Calculated properties

Within PBEsol, a hafnium-on-yttrium substitution (Hf$_{Y}$) in Y$_{2}$Pt$_{3}$CuGa$_{4}$ (C222) (1/6 substitution) is found to have a density of states within about 0.4 eV of the Fermi level of 0.530 states/eV per atom.
Within PET-MAD-S 1.6 (machine-learned potential), K2TaBr4I2 (I4/mmm) is found to have an energy of formation of -1.44 eV/atom.
Hf4Zr3TiO4 (Cm) was studied in vdW-DF3-opt2, where its computed band gap equals 0.00 eV.
Within rVV10, a rubidium-on-strontium substitution (Rb$_{Sr}$) in SrH$_{4}$N$_{2}$ (Fddd) (1/4 substitution) is found to have a largest spin moment on one atom of 0.106 μB.
the V$_{5}$Al(100) surface (Cmmm) (4.3 Å thick) was studied in r2SCAN+D3(BJ)-ATM, where its density of states within about 0.2 eV of the Fermi level equals 1.134 states/eV per atom.
Ag$_{6}$InAl (R$\bar{3}$) was studied in MACE-MPA-0 (machine-learned potential), where its elastic constant C44 equals 10.91 GPa, its Poisson's ratio (Hill average) equals 0.393, its longitudinal speed of sound in a polycrystal equals 3.250 km/s, its transverse speed of sound in a polycrystal equals 1.366 km/s and its elastic Debye temperature equals 172.4 K.
Within BEEF-vdW, V$_{2}$MnSi$_{6}$ (C222) (remark: doubtful: it includes the strain energy of another functional's geometry) is found to have an energy of formation of -0.42 eV/atom.
Within r2SCAN+D3(BJ)-ATM, Pd$_{7}$AlGe$_{2}$ (I4/mmm) is found to have a volume of 15.5 Å³/atom.
Within r2SCAN+rVV10, Ca2MgS3 (P-3m1) is found to have a volume of 21.0 Å³/atom.
Within PBEsol+DMFT, Ta5Mo4 (I4/mmm) is found to have a computed band gap of 0.00 eV.
Within LDA, a lithium-on-copper substitution (Li$_{Cu}$) (site 2 of 2) in Cu$_{3}$SiTe$_{4}$ (I$\bar{4}$2m) (1/12 substitution) is found to have a density of states within about 0.4 eV of the Fermi level of 0.451 states/eV per atom.
Ni$_{10}$Au$_{2}$InCo$_{3}$ (Pmmm) was studied in PBEsol, where its energy of formation equals 0.10 eV/atom.
A neutral vacancy on the iron sublattice (V$_{Fe}$) (site 3 of 3) in Fe$_{7}$Ga (I4/mmm) (32-atom supercell) was studied in PBEsol, where its density of states within about 0.4 eV of the Fermi level equals 0.979 states/eV per atom, its spin polarisation near the Fermi level equals 2.31 %, its net spin moment of the cell equals 58.37 μB and its largest spin moment on one atom equals 2.354 μB.
BaMnPtO$_{6}$ (P312) was studied in BLYP (remark: doubtful: it includes the strain energy of another functional's geometry), where its energy of formation equals -1.59 eV/atom.
Within PBEsol, ZnCdSi$_{2}$As$_{4}$ (C2) is found to have a hole mass (harmonic mean over directions) of 0.152 m_e and an energy of mixing from ZnSiAs2 and CdSiAs2 in the I-42d structure of 9.168 meV/atom.
Within SG4, the ZrCoSi(010) surface (P2$_{1}$/m) (5.7 Å thick) is found to have a density of states within about 0.2 eV of the Fermi level of 0.913 states/eV per atom.
A neutral Fe-on-Si antisite in ScFe4Si2 (P42/mnm) (28-atom cell, from the pure elements) was studied in r2SCAN (remark: doubtful: it relaxed to a cell whose proportions differ from the given one's by over 8%), where its defect formation energy equals 2.01 eV.
A neutral vacancy on the germanium sublattice (V$_{Ge}$) in Mn$_{2}$CuGe (P4/mmm) (32-atom supercell) was studied in r2SCAN, where its mean outward shift of the defect site's first shell of neighbours equals -0.013 Å and its largest shift of a host atom equals 0.063 Å.
Y2Co2In (C2/c) was studied in r2SCAN, where its net moment equals 0.27 μB/atom.
Within HISS+SOC, a scandium-on-tantalum substitution (Sc$_{Ta}$) in tantalum tetratelluride (C2/c) (1/6 substitution) is found to have a computed gap between filled and empty levels of 0.000 eV.
A neutral vacancy on the cesium sublattice (V$_{Cs}$) in Cs$_{2}$Zn$_{3}$S$_{4}$ (Ibam) (supercell size: 36 atoms, reference: pure elements) was studied in SOGGA11 (remark: doubtful: it includes the strain energy of another functional's geometry), where its defect formation energy equals 1.57 eV.
A platinum-on-copper substitution (Pt$_{Cu}$) in MgYCu$_{4}$ (F$\bar{4}$3m) (1/16 substitution) was studied in r2SCAN+rVV10, where its density of states within about 0.4 eV of the Fermi level equals 0.455 states/eV per atom.
the AuAg$_{8}$(100) surface (I4/mmm) (12.9 Å thick) was studied in vdW-DF (remark: doubtful), where its density of states within about 0.2 eV of the Fermi level equals 0.257 states/eV per atom.
CdZnO$_{2}$ (Cmc2$_{1}$) was studied in WC (remark: doubtful: it includes the strain energy of another functional's geometry), where its energy of formation equals -1.30 eV/atom.